DFT results

- Sb diffusion along the Σ5 (310)[001] symmetric tilt grain boundary in fcc Rh: RPBE (remark: the same calculation in r2SCAN missed its lab check) energy difference between substitutional Sb and the most stable state of Sb there 0.00 eV, energy of the Sb_Rh–v_Rh pair above the most favourable Sb configuration there 0.71 eV, energy difference between the Sb interstitial or interstitialcy and the most stable state of Sb there 1.00 eV